## Pt4SSe7 [Pm]
PBE+D3(BJ) results
cell volume per atom: 19.5 Å³ per atom